First-principles data

crystal  symmetry  case  theory  remark  result
In3Sb3SeTe8  Cm  (001)-plane biaxial strain: -0.8%  PBE+D3(BJ)  -  strain-induced change in total energy 0.766 meV per atom; mean in-plane stress σ∥ (positive = tensile) -0.507 GPa
YKS2  R-3m  +1% [11-20] uniaxial strain  WC  -  strain-induced change in total energy 0.633 meV per atom; σ_uniaxial (tensile > 0) 0.799 GPa
Ti2N2O  Cmc21  (010)-plane biaxial strain: -0.75%  SevenNet-l3i5 (machine-learned potential)  -  strain-induced change in total energy 0.690 meV per atom; mean in-plane stress σ∥ (positive = tensile) -0.850 GPa
SnCdCu2O4  P-3m1  +1.2% shear, axes [1-100] and [11-20]  MACE-MPA-0 (machine-learned potential)  -  strain-induced change in total energy 0.241 meV per atom; shearing stress (τ) 0.428 GPa
Ti3SiO8  C2/m  (001)-plane biaxial strain: +2%  GFN1-xTB (tight binding)  -  strain-induced change in total energy 7.477 meV per atom; mean in-plane stress σ∥ (positive = tensile) 6.650 GPa
ordered Ga0.25Al0.75N  Cm  (001)-plane biaxial strain: +2.4%  DFT (PBEsol)  -  strain-induced change in total energy 13.84 meV per atom; mean in-plane stress σ∥ (positive = tensile) 8.506 GPa
ordered NiGe0.5Si0.5  P21/m  (100)-plane biaxial strain: +0.8%  DFT (PBEsol)  doubtful  strain-induced change in total energy 0.977 meV per atom
La2GeBr2  -  isolated sheet, +0.8% in-plane biaxial strain  r2SCAN meta-GGA  -  strain-induced change in total energy 0.960 meV per atom; average in-plane stress (tensile positive) 0.625 N/m
CuPt-ordered GaAs0.5Sb0.5  -  (11-20)-plane biaxial strain: +2.4%  PET-OMat-S (machine-learned potential)  -  strain-induced change in total energy 10.38 meV per atom; mean in-plane stress σ∥ (positive = tensile) 2.452 GPa
ordered In0.6Ga0.4P  R3m  +1.5% [11-20] uniaxial strain  PET-OMat-S (machine-learned potential)  -  strain-induced change in total energy 1.468 meV per atom; σ_uniaxial (tensile > 0) 1.315 GPa
SnGeS2TeSe  -  isolated sheet, uniaxially strained in-plane by +1%, normal to a shortest lattice vector  PET-OMAD-S (machine-learned potential)  -  strain-induced change in total energy 0.730 meV per atom; uniaxial stress as force per unit width (positive for tension) 0.580 N/m
RbCsO  F-43m  (001)-plane biaxial strain: -1%  r2SCAN meta-GGA  -  strain-induced change in total energy 1.444 meV per atom; mean in-plane stress σ∥ (positive = tensile) -0.733 GPa
3R-AlCuO2  -  (0001)-plane biaxial strain: -2.4%  rigid-ion Morse (force field)  -  strain-induced change in total energy 14.64 meV per atom; mean in-plane stress σ∥ (positive = tensile) -10.45 GPa
wurtzite GaN  P63mc  +2% [1-100] uniaxial strain  GFN1-xTB (tight binding)  -  strain-induced change in total energy 2.348 meV per atom; σ_uniaxial (tensile > 0) 2.903 GPa
GeSiN2O  Cm  (001)-plane biaxial strain: +3%  PET-OMat-S (machine-learned potential)  -  strain-induced change in total energy 20.31 meV per atom; mean in-plane stress σ∥ (positive = tensile) 8.164 GPa
PdP2  C2/c  (001)-plane biaxial strain: +1%  DFT (PBEsol)  -  strain-induced change in total energy 2.126 meV per atom; mean in-plane stress σ∥ (positive = tensile) 2.095 GPa
ScZnInO4  R3m  +3% shear strain between [0001] and [11-20]  DFT-LDA  -  strain-induced change in total energy 1.850 meV per atom; shearing stress (τ) 1.608 GPa
AlGa2InO6  R3  +1.5% [1-100] uniaxial strain  MACE-MPA-0 (machine-learned potential)  -  strain-induced change in total energy 1.684 meV per atom; σ_uniaxial (tensile > 0) 3.429 GPa
t-Te  -  +2.4% [1-100] uniaxial strain  DFT-LDA  -  strain-induced change in total energy 1.834 meV per atom; σ_uniaxial (tensile > 0) 0.745 GPa
Co2LaAs2  I4/mmm  (001)-plane biaxial strain: +3%  MS2  doubtful: it includes the strain energy of another functional's geometry  strain-induced change in total energy 5.956 meV per atom
Ga3In3PAs5  Pmm2  +1.5% [001] uniaxial strain, lateral dimensions fixed  DFT (PBEsol)  -  strain-induced change in total energy 1.571 meV per atom; σ_uniaxial (tensile > 0) 1.419 GPa
ordered AlAs0.5Sb0.5  R3m  (11-20)-plane biaxial strain: +1%  r2SCAN+rVV10  -  strain-induced change in total energy 2.140 meV per atom; mean in-plane stress σ∥ (positive = tensile) 1.347 GPa
NiMnF4  Cmmm  (001)-plane biaxial strain: +2%  PBE+U  doubtful: it includes the strain energy of another functional's geometry  strain-induced change in total energy -7.692 meV per atom
BiCdBaF  P4/nmm  +2% [001] uniaxial strain, lateral dimensions fixed  r2SCAN meta-GGA  -  strain-induced change in total energy 1.458 meV per atom; σ_uniaxial (tensile > 0) 0.851 GPa